NaInRe2O8 (I-4, #82); SevenNet-l3i5 (machine-learned potential); average volume per atom: 16.8 Å^3/atom